formula, space group, case, functional, remark, result
Zn3Mg, P6_3/mmc, in the unit cell of Zn3Al, rMS-RPBEl, -, density of states N(E) averaged over approximately EF ± 0.2 eV 0.299 states/eV per atom
La4O4BrClI2, I4mm, -, DFT-PBEsol, doubtful: it relaxed to a cell whose proportions differ from the given one's by over 8%, static k value 14
hcp Cd, P63/mmc, -, DFT-PBEsol, doubtful, density of states N(E) averaged over approximately EF ± 0.2 eV 0.224 states/eV per atom; average vF 13.35 10⁵ m/s
LiMgTlO3, Imm2, -, DFT-r2SCAN, -, average electron effective mass 0.27 mₑ